Simulation summary

Crystal & Symmetry & System & Theory & Remark & Result & expt. \\
\hline
HfSeTe & P3m1, #156 & two-dimensional crystal, 2L & LDA+SOC & doubtful & workfunction 5.09 eV & - \\
ordered Pt2Ge0.5Si0.5 (010) & C2/m, #12 & 8.0 Å thick & DFT-r2SCAN & - & electronic DOS in a window of about ±0.2 eV centered on the Fermi energy 0.490 states/eV per atom & - \\
RhNb & - & (110)-oriented film, film thickness ~8 Å & DFT (LDA) & - & electronic DOS in a window of about ±0.2 eV centered on the Fermi energy 1.159 states/eV per atom & - \\
Nb5HfN6 & P-6m2, #187 & - & DFT-PBEsol & - & electronic DOS in a window of about ±0.4 eV centered on the Fermi energy 0.241 states/eV per atom & - \\
tetragonal SrHfO3 & I4/mcm & - & DFT-PBEsol & - & cell length a 5.708 Å; cell length c 8.250 Å; density 7.763 g/cm^3; nearest-neighbor distance averaged over all atoms 2.170 Å; average distance d_avg from Hf to the 6 nearest atoms 2.065 Å & SrHfO3 (orthorhombic perovskite, Pnma): density 7.6 g/cm³ \\
sinoite (Si2N2O) & - & (010) surface plane, 5.5 Å thick & DFT (LDA) & - & ionization potential 6.43 eV & - \\
ordered Cd0.75Zn0.25S & P1, #1 & - & HSE06@PBE & - & calculated largest gap near E_F 2.322 eV; calculated gap between the highest occupied and lowest unoccupied levels 2.322 eV & - \\
rutile-type ZrO2 (001) & - & 4.8 Å thick & SevenNet-l3i5 (machine-learned potential) & - & γ_surf 2.00 J/m² & ZrO2 (monoclinic, P21/c): mean surface energy 2.9 J/m² (surface enthalpy, hydrated surface, averaged over facets, calorimetry on nanoparticles) \\